First-principles data

| crystal | system | functional | remark | ⁷¹Ga quadrupolar coupling constant C_Q [MHz] |
|---|---|---|---|---|
| In-Ga-O in the amorphous phase (In:Ga at. ratio 1:2) | Ga atom (bonded to 4 O at 1.80 to 1.90 Å) (the 3rd highest in coupling of 5 such), quenched, defect-free, sample ID 6 | HSE06 on r2SCAN geometries | such values missed their lab check; a learned potential made the glass | 9.9 |